With HSE06 hybrid DFT, we obtain for In3AlNSb3 (space group Amm2) (+4.5% shear strain between [010] and [001]) an average DOS within approximately ±0.2 eV of the Fermi level of 0.158 states/eV per atom, a strain energy of 5.405 meV per atom and a shear stress τ of 1.314 GPa. With vdW-DF-C09, we obtain for tetragonal Zr<sub>4</sub>AgGa (space group I422) an average DOS within approximately ±0.2 eV of the Fermi level of 1.099 states/eV per atom. With DFT-LDA, we obtain for W4Nb3Mo (space group Cm) an average DOS within approximately ±0.2 eV of the Fermi level of 0.451 states/eV per atom. With r2SCAN+SOC, we obtain for tetragonal Ta<sub>2</sub>MoZn (space group P4/mmm) an average DOS within approximately ±0.2 eV of the Fermi level of 0.349 states/eV per atom. With r2SCAN+rVV10, we obtain for rhombohedral yttrium monochloride (YCl) (space group R-3m) (remark: doubtful: a missing or small moment may come from starting with too little spin, or none) an average DOS within approximately ±0.2 eV of the Fermi level of 1.843 states/eV per atom and an avg. Fermi velocity v<sub>F</sub> of 0.867 10⁵ m/s. With WC, we obtain for tetragonal HfWGeSi<sub>3</sub> (space group P4mm) an average DOS within approximately ±0.2 eV of the Fermi level of 0.274 states/eV per atom. Calculations on tetragonal Ba<sub>2</sub>SrAg (space group P4/mmm) with optB88-vdW yield an average DOS within approximately ±0.2 eV of the Fermi level of 1.034 states/eV per atom, an avg. Fermi velocity v<sub>F</sub> of 2.998 10⁵ m/s, an orientationally averaged unscreened plasma frequency of 2.890 eV, an intraband plasma frequency ω<sub>p</sub> (E ∥ ab) of 2.887 eV, a Drude plasma energy ħω_p along the c axis of 2.894 eV and a (ρλ)_avg over directions of 22.73 10⁻¹⁶ Ω m². Calculations on tetragonal AgIr<sub>2</sub>Cu (space group P4/mmm) with OFR2 yield an average DOS within approximately ±0.2 eV of the Fermi level of 1.527 states/eV per atom and an avg. Fermi velocity v<sub>F</sub> of 3.106 10⁵ m/s.